First-principles data

formula	symmetry	system	theory	result
AlRu6Zr5	Immm	neutral Zr monovacancy (V_Zr) (site 3 of 3), 24-site supercell	GGA-PBEsol	density of states within about 0.4 eV of the Fermi level 0.588 states/eV per atom
titanite-type AlCaFO4Si	-	-	HSE06	elastic Debye temperature 737.1 K